First-principles data

Within DFT (r2SCAN), ordered Sr0.5Ca0.5Al2 (space group F-43m, No. 216) is found to have a redness a* less yellowness b* of 13. Within DFT (r2SCAN), cubic perovskite SrNbO3 (space group Pm-3m, No. 221) is found to have a redness a* less yellowness b* of -25. Within DFT (r2SCAN), CaPtB (space group P-6m2, No. 187) is found to have a redness a* less yellowness b* of 4.